First-principles data

Formula	Space group	Theory	Remark	Highest phonon wavenumber at q = 0 (without LO–TO splitting) [cm⁻¹]
orthorhombic CdBe3S3Se	#25	PET-OMAD-S (machine-learned potential)	without LO-TO splitting	610